Simulation summary

Compound; Space group; Method; Result
NbOIBr; C2, no. 5; HSE; theoretical min. direct gap 1.87 eV
BaGeF₆; R3̄m, no. 166; HSE; theoretical min. direct gap 8.51 eV
TiHfKN₃; Cmcm, no. 63; HSE; "theoretical min. direct gap 2.14 eV; density ρ 6.10 g/cm³"
InHg₂LiTe₄; I4̄2m, no. 121; HSE; theoretical min. direct gap 1.21 eV
ordered K₀.₂Na₀.₈Cl; R3̄m, no. 166; HSE; theoretical min. direct gap 6.54 eV
BAsO₃; Cc, no. 9; HSE; theoretical min. direct gap 6.31 eV
CuRbH₂; Immm, no. 71; HSE; theoretical min. direct gap 2.56 eV
MoS₂; P6₃/mmc, no. 194; DFT-LDA; theoretical min. direct gap 1.76 eV